DFT results

low-density a-InGaZnO4 model with ρ = 4.75 g·cm⁻³, O atom (bonded to 2 In and 1 Ga; 3.16 Å from the defect) at an O vacancy (charge +2; the missing O was bonded to 1 In, 1 Ga and 1 Zn; nearest metals Zn at 1.9 Å, In at 2.2 Å, Ga at 2.5 Å, Ga at 3.2 Å and Ga at 3.3 Å) | r²SCAN (remark: not checked against measurements; a learned potential made the glass; without the cell's charged background, about 0.2 eV higher per unit of positive charge; with the core hole its sign may differ) | initial-state O 1s binding-energy shift (relative to its element's mean in the defect-free film) 0.06 eV | initial-state O 1s binding-energy shift (relative to the same atom without the defect) 0.38 eV